Calculated properties

BeAg2SiSe4 (I-4) was studied in r2SCAN+rVV10, where its incompressibility equals 64 GPa.

Within r2SCAN+U, FeTi2O10P2 (P21/c) is found to have an incompressibility of 100 GPa.

Within r2SCAN+U, CuSmLaBaO5 (Cmmm) is found to have an incompressibility of 131 GPa.

Within DFT (r2SCAN), Cu4KSe3 (P4/mmm) is found to have an incompressibility of 46 GPa.

ZnYGe (P63/mmc) was studied in DFT (r2SCAN), where its incompressibility equals 85 GPa.

ZrNiPr2O6 (P21/c) was studied in r2SCAN+U, where its incompressibility equals 165 GPa.

Within DFT (r2SCAN), CuYCaAs2 (P63mc) is found to have an incompressibility of 73 GPa.

HfIr2Si (Pnma) was studied in DFT (r2SCAN), where its incompressibility equals 253 GPa.

Within r2SCAN+U, cubic langbeinite Tl2Mn2S3O12 is found to have an incompressibility of 52 GPa.

Within DFT (r2SCAN), SnPd2Sr2 (Fdd2) is found to have an incompressibility of 53 GPa.

Within DFT (r2SCAN), ZrTe4 (P4/mcc) is found to have an incompressibility of 28 GPa.

InAg3Ba4 (Pmm2) was studied in DFT (r2SCAN), where its incompressibility equals 23 GPa.

InIr2O6 (P21/m) was studied in DFT (r2SCAN), where its incompressibility equals 196 GPa.

Mg3TeO6 (R-3) was studied in r2SCAN+rVV10, where its incompressibility equals 141 GPa.

Within DFT (r2SCAN), AlZnLa (P63mc) is found to have an incompressibility of 62 GPa.

Within DFT (r2SCAN), Ba2CaB2O6 (C2/m) is found to have an incompressibility of 86 GPa.